First-principles data

r²SCAN gives Zn4BeS5 [I-4m2] a mean Zn Bader volume of 12.9 Å³, a mean Be Bader volume of 2.2 Å³ and a mean S Bader volume of 26.2 Å³.
r²SCAN gives Ba2Au6SnSi [R-3m] a mean Ba Bader volume of 28.5 Å³, a mean Au Bader volume of 26.7 Å³, a mean Sn Bader volume of 23.0 Å³ and a mean Si Bader volume of 10.6 Å³.
r²SCAN predicts that AgAu2F8 [P2_1/c] has a mean Ag Bader volume of 15.2 Å³, a mean Au Bader volume of 16.9 Å³ and a mean F Bader volume of 13.7 Å³.
r2SCAN+rVV10 gives Cs2LiIrBr6 [P-3m1] a mean Cs Bader volume of 37.3 Å³, a mean Li Bader volume of 3.6 Å³, a mean Ir Bader volume of 16.4 Å³ and a mean Br Bader volume of 34.6 Å³.
r2SCAN+rVV10 predicts that YbAtF [P4/nmm] has a mean Yb Bader volume of 16.2 Å³, a mean At Bader volume of 47.0 Å³ and a mean F Bader volume of 12.7 Å³.
r²SCAN predicts that Ti6Ge5 [Ibam] has a mean Ti Bader volume of 11.1 Å³ and a mean Ge Bader volume of 21.6 Å³.
r²SCAN gives MgPdAgGe [F-43m] a mean Mg Bader volume of 5.6 Å³, a mean Pd Bader volume of 21.6 Å³, a mean Ag Bader volume of 19.7 Å³ and a mean Ge Bader volume of 18.1 Å³.
r²SCAN gives ZrIrSi [P-62m] a mean Zr Bader volume of 13.0 Å³, a mean Ir Bader volume of 20.9 Å³ and a mean Si Bader volume of 14.0 Å³.